Calculations on gaseous SnBr3I (name: tribromoiodotin) with ωB97M-V//ωB97X-D3(BJ) (remark: not checked against measurements; probably a little low, as the bonds to iodine come out too short) yield an E(neutral) − E(anion) with both at the neutral equilibrium geometry of 1.62 eV and a vertical electron detachment energy of the anion of 3.42 eV.
With scalar-relativistic PBE0, we obtain for the Sr + Te system (two neutral atoms in free space) (head-on approach along the lowest potential curve found, at the stated c.m. energy) (remark: not checked against measurements) a r_min at 1000 eV of 0.699 angstrom and a r_min at 3000 eV of 0.4914 angstrom.
With r2SCAN+rVV10, we obtain for the reaction Hf-O + NH3 → Hf-NH2 + H-O of one molecule with one Hf-O bond in amorphous HfSiO4 (at one 1.97 Å bond picked for a low transition state and for a low product, with the attacked Hf bonded to 6 O, and the leaving O to 2 Hf at an angle of 107° to the bond, before the molecule comes) (remark: a learned potential made the glass) a Bader charge on the attacked Hf atom of 2.64 e and an AIM charge on the departing oxygen atom of -1.21 e.
Calculations on adsorbed CH2CCH2 on the Mo–Si-terminated t-MoSi2(110) surface (t = tetragonal) with optB88-vdW//rev-vdW-DF2 (remark: the same calculation in rev-vdW-DF2 missed its lab check on binding energies) yield a harmonic Gibbs free energy of adsorption at 10 Pa and 200 °C of -0.97 eV, a harmonic Gibbs free energy of adsorption at 10 Pa and 300 °C of -0.69 eV and a harmonic Gibbs free energy of adsorption at 10 Pa and 400 °C of -0.41 eV.
With RPBE, we obtain for the complex stacking fault on (1 1 1) with displacement vector 1/6[1 1 -2] in L12 Al3Lu (remark: not checked against measurements) a stacking fault energy of 0.463 J/m².
Calculations on the reaction O-H* + RuO4 → O-RuO3(OH)* on disordered RuO2 layer on Ru(0001), with 3.8 OH per nm² (a model of ruthenium's native oxide) (A = 1.57 nm² per cell) with r2SCAN+rVV10 (remark: this method missed its lab check on barriers; a structure isn't fully relaxed; includes a rearrangement of the surface; its electronic state is in doubt; one patch of a glass that a learned potential made) yield an activation energy from the adsorbed state of 0.71 eV.
With ωB97M-V//ωB97X-D3(BJ), we obtain for the gas-phase dissociation NiCl2(OMe2)⁺ → NiCl2 + Me2O⁺ (remark: not checked against measurements; a ground state's spin is unsure; spin-contaminated) a 0 K dissociation energy of 0.85 eV.
Calculations on interstitial O2 in a-InGaZnO4 (at the edge of a void, settling at charge 0 as a triplet O2 molecule attached by a 2.63 Å O–In bond, the remaining O having zero metal coordination) with HSE06 (relaxed in HSE06) (remark: a learned potential made the glass; not checked against measurements, and a related check on crystals missed; one site in one model) yield a (0/2-) thermodynamic transition level below the conduction band edge of 0.36 eV, a (0/-) thermodynamic transition level below the conduction band edge of 0.21 eV and a (-/2-) thermodynamic transition level below the conduction band edge of 0.50 eV.